crystal & case & method & remark & Al 2p3/2 core-level shift with respect to the substrate line [eV] & Al 2p3/2 CLS in the initial-state approximation, relative to the substrate peak [eV] & screening component of the substrate-referenced aluminum 2p3/2 binding-energy shift [eV] \\
\hline
bare α-Al2O3(0001) & surface Al atom (bonded to 3 O, and to Cl of the adsorbate; 0.4 Å above the adsorbate-free surface's top heavy atom) beside reacted BCl3 (split into BCl2 (on Al and O) and Cl (on Al)), coverage 0.73 per nm² & r2SCAN ΔSCF on r2SCAN+rVV10 geometries & its lab check passed, but had no case like this; other products may be lower & 0.77 & 0.48 & 0.29 \\